We ran r²SCAN+rVV10 on a surface O atom (bonded to 2 Hf, and to B of the adsorbate; 0.1 Å below the adsorbate-free surface's top heavy atom) beside intact adsorbed BCl3 on HfO2(001) (monoclinic, fluorinated, bridging F: 7.6 nm⁻²) (surface coverage 0.95 nm⁻²) (remark: one of several forms of this termination; the surface is metastable, as it has a lower form; partly dissociated, with a bond stretched by over 18%) and found that its shortest bond length O-Hf is 2.09 Å, its longest bond length O-Hf is 2.11 Å and its bond length O-B (to the adsorbate) is 1.45 Å.